Calculated properties

- amorphous MoO3 with 4.1 OH/nm² (model of the native oxide on Mo), reaction [C4H9O3P]H* + MoO2Cl2 → [C4H9O3P]MoO2Cl* + HCl at a full inhibitor layer of butylphosphonic acid (bound by BuPO3H2 + OH* → PC4H10O3* + H2O; 3.4 per nm²), in-plane cell area 1.46 nm², pressure of the gas 10 Pa: transition-state theory on rev-vdW-DF2//r2SCAN+rVV10 (remark: not checked against measurements; from a constrained structure, not a true saddle; one patch of a glass that a learned potential made; with estimated vibrations) Arrhenius activation energy for reaction from the adsorbed state (400 °C) 0.56 eV, log10 k_fwd (k_fwd in s⁻¹, adsorbed reactant) at 400 °C 9.1, log10 of the reactive sticking probability at 400 °C -5.3
- (2×2)-O/Ru(0001) with 1/4 ML of O at hcp sites, HfCl4 adsorbed, simulation cell cross-section 1.01 nm²: r2SCAN+rVV10 supercell dipole moment change due to adsorption, positive when the positive end points to the vacuum -0.10 e Å, work-function shift on adsorption 0.16 eV, zero-point energy correction to the adsorption energy 0.01 eV, ΔS_ads (harmonic, 250 °C, 1 bar) -173 J/(mol K)
- TaN (space group No. 187), substrate-free layer, 0.72 nm thick, parallel to the (0001) plane, 5 atomic layers thick, Ta-terminated top and bottom, top side covered with 6.7 ordered O adatoms per nm², current in the [1-100] direction at 300 K: PBEsol + non-self-consistent spin-orbit coupling on rescaled r2SCAN geometries (remark: not checked against measurements; a slightly lower magnetic state may exist; for the clean film: functionals differ widely on its moments) fraction of the adsorbate-free film's ballistic conductance along the same lattice direction 0.875
- MgF⁻ formation by electron attachment to gas-phase MgF2 with loss of a neutral fluorine atom: CCSD(T)//ωB97X-D3(BJ) (remark: not checked against measurements) thermochemical threshold at 0 K 4.67 eV
- GaCl3 on hydroxylated wurtzite ZnO(0001) (5.6 bridging OH/nm²), associative (non-dissociative) adsorption at 0.92 nm⁻²: r2SCAN+rVV10 (remark: not checked against measurements; partly dissociated, with a bond stretched by over 18%; the slab has an unscreened polarization field; counts from the monomer, though the vapour can be largely dimers; at best metastable, as a reacted form is lower in r2SCAN+rVV10; a bond of the surface opens) E_slab+ads − E_slab − E_ads,free -3.21 eV
- a-SiO2 after densification, reaction Si-O + HF → Si-F + H-O of one molecule with one Si-O bond, local geometry of one site selected for a low transition state: Si–O 1.65 Å, Si–O–Si 123°, 4 O nearest neighbours at the attacked Si, 2 Si at the leaving O: rev-vdW-DF2 on r2SCAN+rVV10 geometries (remark: not checked against measurements; the glass is a bond-switching model) energy of the molecular precursor state relative to the gas-phase molecule plus the empty glass -0.19 eV
- ScAl3 (space group No. 221), substitutional Pd on the Al site (PdAl): r2SCAN (remark: not checked against measurements) relative formation energy of Pd (most stable site = 0) under extreme Al-rich conditions, at which a native defect forms at no energy cost 0.05 eV, relative formation energy of Pd (most stable site = 0) under extreme Sc-rich conditions, at which a native defect forms at no energy cost 0.00 eV, formation energy relative to the most stable Pd site, at the midpoint of the chemical potential range 0.00 eV
- low-density amorphous structure of InGaZnO4 at 4.75 grams per cubic centimetre, In atom (bonded to 5 O at 2.06 to 2.22 Å), undefected host, quenched structure no. 3: LAK on r2SCAN geometries (remark: such values missed their lab check, which had only other elements; a learned potential made the glass) ¹¹⁵In quadrupole coupling C_Q (eQV_zz/h) 186 MHz
- clean (10-10)-oriented GaN surface, reaction In (adatom) + Ga (top layer) → In (top layer) + Ga (adatom) (incorporation of an adatom), periodic surface cell, 1.32 nm²: RPBE//r2SCAN+rVV10 (remark: not checked against measurements; includes a rearrangement of the surface) incorporation energy E_inc, negative for favourable incorporation 0.91 eV
- Os grown pseudomorphically on Ag(111), coverage of 1 monolayer: r2SCAN+rVV10 electron work function 5.82 eV, shortest distance between the first layer and substrate Ag atoms 2.82 Å, atoms-in-molecules (AIM) charge per atom of the first layer -0.07 e, size of the outermost atomic layer's Hirshfeld spin moment, per atom 1.12 Bohr magnetons, d-band center (εd) of the topmost layer relative to EF -0.96 eV
- clean (0001)-oriented α-Al2O3 surface, C atom (in C2H7OSi; bonded to 3 H and Si; one of 2 alike) of reacted SiMe3(OH) (split into C2H7OSi (on Al and O) and CH3 (on Al)), adsorbed at an areal density of 0.73/nm²: r2SCAN on r2SCAN+rVV10 geometries (remark: other products may be lower) ground-state QTAIM charge of C -0.78 e, net Bader charge of the core-ionized carbon atom, core-hole charge included -1.43 e, ΔN_Bader of the adsorbate (core-hole state minus ground state, overestimates charge transfer) 0.10, highest minus lowest initial-state C 1s core-level shift (CLS) among like atoms 0.11 eV
- polar orthorhombic (Pca21) ZrO2 with La on 6.25% of the cation sites and compensating vacancies on 1.56% of the O sites, (001)-oriented film at +1% biaxial strain, single Zr30La2O63 special quasirandom structure: LDA (remark: not checked against measurements) a-axis lattice constant 5.291 Å, cell length b 5.092 Å, cell parameter c 5.041 Å
- TiO2 in the rutile structure with Ga on 2 of the Ti sites and 1 O site left vacant in 8 formula units, lowest-energy configuration found, (101) film epitaxially strained to MoO2, space group P1, ideal rutile axes, single domain at 0 K and constant strain: r2SCAN+rVV10 with PBEsol's Born charges and ε∞ (remark: this method missed its lab check; for one orientation of the dopants; undoped rutile TiO2 comes out much too soft) min. principal dielectric constant (static) 48.3, intermediate principal static dielectric constant 62.6, static dielectric constant κ along the highest-permittivity principal axis 117
- perovskite (SrTiO3)_4 cell with Sc occupying 1 and Ta occupying 1 of the Ti positions, minimum-energy configuration among those sampled, fully optimized, P1 symmetry, a ≤ b ≤ c in pseudocubic notation: r2SCAN+rVV10 (remark: not checked against measurements; functionals disagree on how polar it is; the cell is polar, so this may be a frozen ferroelectric's response; its symmetry isn't settled; omits the quantum motion that keeps real SrTiO3 non-polar; includes local shifts around the defects) ionic polarisation using formal charges 7.9 μC/cm²
- gas-phase dissociative ionization e⁻ + MoCp2H2 → MoCpH2 + Cp⁺ + 2 e⁻: r2SCAN-D4//ωB97X-D3(BJ) (remark: not checked against measurements) thermochemical threshold at 0 K 12.96 eV
- rock salt AlN with Lu on 8.33% of the cation sites, stress-free, one quasi-random Al44Lu4N48 cell: r2SCAN+rVV10 (remark: the same calculation in HSE06 missed its lab check) calculated band-gap energy (counting any defect levels) 3.6 eV
- zinc-blende Si0.5Ge0.5, Si vacancy (VSi), an ordered alloy, charge +1, spin 1/2, about C3v symmetry, nucleus: Ge with 3 Si at 2.41 Å, with the most spin: PBEsol on HSE06 geometries (remark: sensitive to the k-mesh) net spin within the atom's Voronoi cell 0.299 electrons
- Cr-for-Pt substitution in a freestanding 1T-phase PtSe2 monolayer: rev-vdW-DF2 (remark: its spin or shape changed in this method; such values missed their lab check) donor level (+1/0) above Ev -0.14 eV, donor level (+1/0) below Ec 1.44 eV, (+1/0) transition level referenced to vacuum -6.00 eV
- gas-phase reaction Cu(nacnac)(vtms) → Cu(nacnac) + SiMe3(vinyl), nacnac: N,N'-dimethyl-2,4-pentanediiminato, vtms: vinyltrimethylsilane: a collision-limit estimate on r2SCAN-D4//PBE0-D3(BJ) (remark: not checked against measurements) log10(k∞,max/s⁻¹) at 200 °C 1.0, log10(k∞,max/s⁻¹) at 300 °C 4.3, log10(k∞,max/s⁻¹) at 400 °C 6.7
- gas-phase dissociation MoO2(OEt) → MoO2 + OEt: ωB97M-V//ωB97X-D3(BJ) (remark: not checked against measurements; a structure keeps a stray imaginary mode) bond dissociation energy at 0 K 4.39 eV
- hydrogen-terminated Si(001)-2×1 surface, reaction GaCl3(g) + H* → GaCl2* + HCl(g) (exchange with a surface group; the two bonds swap partners) at a surface Si atom, periodic surface cell, 2.36 nm²: transition-state theory on ωB97M-V//r2SCAN+rVV10 with a CCSD(T) cluster correction (remark: not checked against measurements) log10 of the reaction rate per free site in s⁻¹ from the gas at 1 Torr and 400 °C -4.0, log10 of the reaction rate per free site in s⁻¹ from the gas at 1 Torr and 600 °C -2.5, log10 of the reaction rate per free site in s⁻¹ from the gas at 1 Torr and 800 °C -1.5, log10 of the reaction rate per free site in s⁻¹ from the gas at 1 Torr and 1000 °C -0.8, log10 k (s⁻¹) for barrier crossing from the adsorbed state, 400 °C 2.5, log10 k (s⁻¹) for barrier crossing from the adsorbed state, 600 °C 4.9
- the reaction C2H2* → 2 CH* on Ir(111) precovered with 23.3 B per nm², 1.03 nm² cell: RPBE//rev-vdW-DF2 (remark: the saddle has no imaginary mode on a rigid slab; the surface itself rearranges; the layer rearranges into a higher form than its reference, and a lower one may exist; the search may have missed a lower arrangement of the layer; the clean surface's value is doubtful) transition-state destabilisation relative to the clean surface, both energies referenced to the gas (positive = less stable) -0.22 eV
- complex of substitutional iron on the titanium site and one oxygen vacancy at a (100) 180° domain wall in tetragonal PbTiO3, a and b held at SrTiO3 values, defect charge +1, coordinates (0.5, 0.5, 0.5) and (0.5, 0.5, 0) referred to the paraelectric parent cell, one complex in 65 Å² of wall, propagation under a planar-wall constraint: r2SCAN+rVV10 (remark: not checked against measurements) activation energy for motion of an equal area of pristine domain wall 0.317 eV
- gas-phase dissociative electron attachment e⁻ + GeMeBr → GeBr⁻ + CH3: PBE0-D3(BJ)//ωB97X-D3(BJ) (remark: not checked against measurements) thermochemical threshold at 0 K 1.22 eV
- beta-Si3N4, substitutional Y on the Si site (YSi), charge -1, atom: Si with 4 N at 1.65 to 1.74 Å, 3.2 Å from the defect: r2SCAN Si Bader charge q (ground state) 3.09 e, Δq_Bader(Si) relative to the pristine bulk 0.01 e
- asymmetric Σ17 61.9° (1 -5 5)/(-7 -1 1) GB in fluorite-type CoSi2 with interstitial O, rank 11 among 77 sites, lowest MLIP energy first, solute density 0.99 nm⁻²: PBEsol + Landauer transport (remark: the same calculation in r2SCAN missed its lab check on pure metals' clean boundaries; may depend on the cell's size; may not be converged) excess specific resistance relative to the clean boundary -0.020 fΩ m², RA product 2.84 fΩ m², ⟨R⟩ for electrons impinging from the (1 -5 5) grain 69.6 %, ⟨R⟩ for electrons impinging from the (-7 -1 1) grain 69.4 %, Landauer conductance per unit area 0.2449 ×10¹⁵ S/m²
- the gas-phase dissociative ionization e⁻ + SiCl2(NEt2) → SiCl(NEt2) + Cl⁺ + 2 e⁻: PBE0-D3(BJ)//ωB97X-D3(BJ) (remark: not checked against measurements) thermochemical threshold at 0 K 15.82 eV
- P21/c Hf0.5Zr0.5O2 co-doped with 12.5% Al and 6.25% Ti on the cation sublattice, charge-compensated by vacancies on 3.12% of O sites, fully relaxed Hf13Zr13Al4Ti2O62 supercell, one special quasi-random structure: r2SCAN (remark: not checked against measurements) min(apc, bpc, cpc) 5.084 Å, intermediate axis length of the pseudocubic unit cell 5.109 Å, pseudocubic long-axis length 5.284 Å
- single gas-phase pair of neutral C and Hf atoms, lowest state found, referenced to the free atoms: scalar-relativistic ωB97M-V (remark: not checked against measurements) E_int at R = 0.2 Å 6932.1 eV, E_int at R = 0.25 Å 4207.6 eV, E_int at R = 0.3 Å 2737.8 eV, E_int at R = 0.35 Å 1848.7 eV, E_int at R = 0.4 Å 1278.3 eV, E_int at R = 0.45 Å 905.6 eV
- Ge(100)(2×1) with 0.5 ML OH and 0.5 ML H paired on each dimer, with OH confined to one side of the row, Si atom (in C3H9Si; bonded to 3 C, and to O of the surface) of reacted SiMe3Cl (split into C3H9Si (on O) and Cl (with no bond to the surface)), adsorbed at an areal density of 0.78/nm²: r2SCAN ΔSCF on r2SCAN+rVV10 geometries (remark: not checked against measurements; other products may be lower) Si 2p3/2 binding energy minus that of Si bonded to 3 C and one Cl in Si(CH3)3Cl gas -1.03 eV, initial-state part of the Si 2p3/2 shift (relative to Si bonded to 3 C and Cl in gaseous SiMe3Cl) 0.25 eV, final-state (screening) part of the Si 2p3/2 shift (relative to Si bonded to 3 C and Cl in gaseous SiMe3Cl) -1.28 eV
- the 180° domain wall on (11-20) in wurtzite Al0.875Sc0.125N, the armchair inversion boundary, one random arrangement of 240 sites: r2SCAN+rVV10 (remark: not checked against measurements) σDW 266 mJ/m², mean DW migration barrier, planar wall, per step 269 mJ/m²
- gas-phase DI channel e⁻ + WBr2 → 2e⁻ + WBr⁺ + Br: CCSD(T)//ωB97X-D3(BJ) (remark: not checked against measurements) thermochemical threshold at 0 K 11.65 eV